Simulation summary

PBEsol on r2SCAN+rVV10 geometries predicts that a free-standing (100) film of 6 cation layers cut from polar orthorhombic (Pca21) Hf0.5Zr0.5O2 (polar axis c, Hf and Zr in alternate planes, 1×2 cell, bare, doped with 1 Ta for Hf and 1 N for O per 51 Å² cell, dopants in the second cation layer at the face with the lower vacuum level before doping) (remark: not checked against measurements; the doped film is only metastable) has a solution energy (taking up monoclinic TaON and giving off monoclinic HfO2) of 0.403 eV per Ta and a change on doping in the vacuum-level step (face with the higher vacuum level before doping minus face with the lower vacuum level before doping) of 0.07 eV.